Computed values

Q: What does HSE06 ΔSCF on r²SCAN+rVV10 geometries give for a surface O atom (bonded to 2 Hf, and to C of the adsorbate; 0.1 Å below the adsorbate-free surface's top heavy atom) beside reacted hexafluorobutadiene (split into C4F5 (on Hf and O) and F (on Hf)) on fluorine-terminated m-HfO₂(001) with a bridging F density of 7.6 nm⁻² (0.95 nm⁻² coverage) (remark: its lab check passed, but had no case like this; one of several forms of this termination; the surface is metastable, as it has a lower form; other products may be lower)?
A: The core-level O 1s binding energy (from the vacuum level of the adsorbate-free surface, calibrated to one measured line) is 538.33 eV and the core-level O 1s binding-energy shift (relative to the substrate's own line) is 1.85 eV.

Q: What does r²SCAN ΔSCF on r²SCAN+rVV10 geometries give for an O atom (in a molecule with no bond to the surface; bonded to C and Sb; accepting an H bond from O; one of 3 alike) of intact adsorbed Sb(OEt)3 on α-cristobalite SiO₂(101) with 4.9 Q³ silanols/nm² (0.61 nm⁻² coverage) (remark: its lab check passed, but had no case like this; less sure, as electrons probably drifted into a level that the hole pulls down)?
A: The core-level O 1s binding energy (from the vacuum level of the adsorbate-free surface, calibrated to one measured line) is 537.10 eV, the core-level O 1s binding-energy shift (relative to the substrate's own line) is -0.87 eV and the final-state (screening) part of the O 1s shift (relative to the substrate's own line) is -0.75 eV.

Task: estimate the HSE06 ΔSCF on r²SCAN+rVV10 geometries result for an O atom (in C4H9O; bonded to C, and to Ti of the surface; accepting an H bond from O) of the adsorbed product of the step OH* + tBuOH → OtBu* + H2O on anatase TiO₂(001) hydroxylated to 4.7 terminal OH groups/nm² (0.78 nm⁻² coverage) (remark: the real surface's full reconstruction is left out; the product may have lower forms).
Answer: core-level O 1s binding energy (from the vacuum level of the adsorbate-free surface, calibrated to one measured line) 536.56 eV and core-level O 1s binding-energy shift (relative to the substrate's own line) 0.81 eV

Q: What does r²SCAN ΔSCF on r²SCAN+rVV10 geometries give for an O atom (bonded to C and Al; accepting an H bond from O; one of 3 alike) of intact adsorbed Al(OMe)3 on (0001)-oriented α-Al₂O₃ with its surface hydroxylated to 15.3 bridging OH per nm² (0.73 nm⁻² coverage) (remark: its lab check passed, but had no case like this)?
A: The core-level O 1s binding energy (from the vacuum level of the adsorbate-free surface, calibrated to one measured line) is 536.01 eV, the core-level O 1s binding-energy shift (relative to the substrate's own line) is 1.77 eV, the initial-state part of the O 1s shift (relative to the substrate's own line) is 1.05 eV and the final-state (screening) part of the O 1s shift (relative to the substrate's own line) is 0.72 eV.

Q: What does HSE06 ΔSCF on r²SCAN+rVV10 geometries give for an O atom (in C5H7O2; bonded to C, and to 2 Zr of the surface) of reacted acetylacetone (enol) (split into C5H7O2 (on Zr) and H (on O)) on clean (001)-oriented monoclinic ZrO₂ surface (0.93 nm⁻² coverage) (remark: its lab check passed, but had no case like this; the surface is metastable, as it has a lower form; other products may be lower)?
A: The core-level O 1s binding energy (from the vacuum level of the adsorbate-free surface, calibrated to one measured line) is 537.94 eV and the core-level O 1s binding-energy shift (relative to the substrate's own line) is 2.26 eV.

Task: estimate the PBEsol ΔSCF on r²SCAN+rVV10 geometries result for a surface O atom (bonded to H and 2 Zn; accepting an H bond from O; 0.1 Å above the adsorbate-free surface's top heavy atom) beside intact adsorbed SiH2I2 on hydroxylated wurtzite ZnO(0001) with a bridging OH density of 5.6 × 10¹⁴ cm⁻² (0.92 nm⁻² coverage) (remark: its lab check passed, but had no case like this; the slab has an unscreened polarization field; the slab's own field lowers the top's lines by roughly 0.2 eV against the substrate's; at best metastable, as a reacted form is lower; a bond of the surface opens).
Answer: core-level O 1s binding energy (from the vacuum level of the adsorbate-free surface, calibrated to one measured line) 534.81 eV and core-level O 1s binding-energy shift (relative to the substrate's own line) 1.29 eV